Computed values

rev-vdW-DF2 run on H adatom on C6H6-precovered (1.8 per nm²), Si-terminated tetragonal MoSi2(112), 1.65 nm² cell (remark: an adsorbed state may be short-lived) finished: d(H_ads–Si_surf), shortest = 1.52 angstrom
r2SCAN with HSE06 band edges run on ferroelectric SBT, Mn_i defect, in the growth that favours it most, with chemical potentials relative to the elements of -2.02 eV for Mn (remark: a lower state may be missing; an unsure finite-size correction; not checked against measurements) finished: defect formation energy at the valence band maximum (q = +7) = -9.84 eV